{"compound": "monolayer GaSe-type InTe on a polar α-In₂Se₃-type Ga₂Se₃ monolayer", "system": "√3×√3 on 2×2 cells, rotated by 30°, the polar layer strained to fit", "method": "r2SCAN+rVV10", "remark": "not checked against measurements", "biaxial strain of the α-In2Se3-type Ga2Se3 layer [%]": -1.45, "magnitude of the dipole-induced potential step across an isolated α-In₂Se₃-type Ga₂Se₃ layer on this lattice [V]": 1.322, "biaxial strain of the GaSe-type InTe layer [%]": 0.00}